Computed values

Within MACE-MPA-0+D3(BJ) (machine-learned potential), rhombohedral LaGaIn2O6 [R3] is found to have a formation energy of -2.3 eV/atom.